compound  space group  functional  result
L12 Ir3Zr  Pm-3m, #221  r2SCAN meta-GGA  n(Zr 4d) per atom summed over filled states 3.1; mean energy of the filled zirconium 4d states measured from the Fermi level -3.21 eV; n(Ir 5d) per atom summed over filled states 7.9; mean energy of the filled iridium 5d states measured from the Fermi level -3.00 eV
Tl2HgF8  C2/m  r2SCAN shifted to the HSE06 gap  refractive index at 589 nm for light polarized along b 1.68; refractive index at 27° from [001] at a wavelength of 589 nm 1.70; refractive index n at 17° from [100] (λ = 589 nm) 1.77
Co3Pd  I4/mmm  r2SCAN meta-GGA  unscreened free-carrier plasma energy ħω_p 6.71 eV; minimum Drude plasma frequency over polarization directions 6.63 eV; plasmonic quality factor −ε1/ε2 at 633 nm 0.48; solar absorptivity of the opaque material 29 %; visible light transmission (VLT) through a 10 nm film 20 %; spectral extent of optical hyperbolicity 0.00 eV
Sn2In3RhCa3  P-62m, #189  r2SCAN meta-GGA  n(Rh 4d) per atom summed over filled states 8.6; mean energy of the filled rhodium 4d states measured from the Fermi level -1.70 eV; n(In 5s) per atom summed over filled states 1.2; mean energy of the filled indium 5s states measured from the Fermi level -5.62 eV; n(In 5p) per atom summed over filled states 2.3; mean energy of the filled indium 5p states measured from the Fermi level -2.73 eV
La2MgPd4Ge3  P-4m2  r2SCAN meta-GGA  mean La Bader volume 22.1 Å³; mean Mg Bader volume 6.4 Å³; mean Pd Bader volume 22.5 Å³; mean Ge Bader volume 19.0 Å³
Al7Ni3  Im-3m, #229  r2SCAN meta-GGA  reflectivity for light of wavelength 450 nm 56 %; reflectivity for light of wavelength 550 nm 61 %; reflectivity for light of wavelength 633 nm 59 %; reflectivity for light of wavelength 650 nm 57 %
Mo3W4Nb  Pmmm, #47  r2SCAN meta-GGA  G 132 GPa; Young modulus 343 GPa; Poisson ratio 0.30; ρ_calc 14.5 g/cm3; bulk modulus B 282 GPa; universal elastic anisotropy index 0.13
Hg2TeS  R3m  r2SCAN+rVV10  mean Hg Bader volume 27.6 Å³; mean Te Bader volume 37.1 Å³; mean S Bader volume 27.8 Å³
GaHfIr2  I4/mmm, #139  r2SCAN meta-GGA  ΔHf -0.88 eV atom⁻¹
C4H14B5NO11  P-1, #2  r2SCAN+SOC  hole-band spin splitting 0.00 meV; valence-band spin-splitting constant 0.00 eV Å; spin-splitting energy ΔE (CB) 0.00 meV; spin-splitting coefficient α for conduction electrons 0.00 eV Å
Zn2Ra2FrF9  R3m, #160  r2SCAN meta-GGA  ΔHf -3.29 eV atom⁻¹
PdAsS  Pmn2_1, #31  r2SCAN meta-GGA  wavelength of the reflectance dip 630 nm; dip reflectance 40 %
Co8RuS8  Fm-3m  r2SCAN meta-GGA  N(EF) 0.33 per eV per atom
CoAsTe  P2_1/c, #14  r2SCAN meta-GGA  magnitude of CQ(As) 160 MHz; highest-frequency As NQR line 79.8 MHz; Vzz(Te) 17.9 ×10²¹ V/m²; asymmetry parameter η of the Te EFG tensor 0.80
SnAg2RaSe4  I222, #23  r2SCAN+rVV10  cell volume per atom 28.8 Å^3/atom
AuYGeTe3  Cmcm, #63  r2SCAN+rVV10  4d-projected local density of states at the Fermi level per eV per yttrium atom 0.049; 5d-projected local density of states at the Fermi level per eV per gold atom 0.071; 4s-projected local density of states at the Fermi level per eV per germanium atom 0.006; 4p-projected local density of states at the Fermi level per eV per germanium atom 0.14; 5s-projected local density of states at the Fermi level per eV per tellurium atom 0.001; 5p-projected local density of states at the Fermi level per eV per tellurium atom 0.14